Calculated properties

HSE06 at r2SCAN's lattice gives N on the Al site (N_{Al}) in aluminum nitride (AlN) (charge state +2, C_3v symmetry) a mean N–N distance (defect N to 4 neighbours) of 1.545 angstrom.